Computed values

Q: What does r2SCAN give for a neutral As vacancy defect (site 1 of 4) in In5Al3As4Sb4 (R3m, no. 160) (cell size N_atoms = 48)?
A: The M_tot per cell is 0.935 μ_B and the max. atomic spin moment m_s is 0.118 μ_B.

Task: estimate the PBEsol result for CaZrP2O8 (C2/m).
Answer: calculated E_gap 3.75 eV

Task: estimate the r2SCAN result for a neutral S vacancy (next to 4 Sc) in Sc5CuS8 (F-43m) (28-atom cell).
Answer: M_tot per cell 0.000 μ_B and max. atomic spin moment m_s 0.000 μ_B

Task: estimate the r2SCAN result for As incorporated on the Se sublattice in LiHSe (lithium hydroselenide) (Cc, no. 9) (on 1 of 24 sublattice sites).
Answer: M_tot per cell 1 μ_B

Q: What does r2SCAN give for a neutral Pd antisite on the Hf site in HfTaPd6 (P6_3/mmc, no. 194) (cell size N_atoms = 32)?
A: The average nearest-neighbor outward relaxation at the defect site is 0.005 Å and the maximum displacement of a host atom from its unrelaxed position is 0.104 Å.

Q: What does r2SCAN give for a neutral La vacancy defect in La2Sc2Bi2P (I4/mmm, no. 139) (cell size N_atoms = 35)?
A: The DOS within ~0.4 eV of E_F is 0.757 states/eV per atom.

Q: What does PBEsol give for Pt2CuGa (P4/mmm)?
A: The DOS within ~0.4 eV of E_F is 0.234 states/eV per atom.

Q: What does r2SCAN-L give for neutral interstitial Sn in Sn2S3Te (P3m1, no. 156) (cell size N_atoms = 24)?
A: The DOS within ~0.4 eV of E_F is 0.327 states/eV per atom.